DFT results

GGA-PBE run on Mo3Si [Pm-3n], lattice parameters set to Cr3Si values finished: D(E) averaged from about 0.2 eV below to about 0.2 eV above E_F = 0.395 states/eV per atom
GGA-PBEsol run on Ru3IrO8 [C2/m] finished: D(E) averaged from about 0.4 eV below to about 0.4 eV above E_F = 0.547 states/eV per atom